Computed values

r2SCAN+U predicts that rhombohedral NiMnAl$_2$O$_6$ (R3, No. 146) has a ΔE vs. competing phases of 18 meV per atom.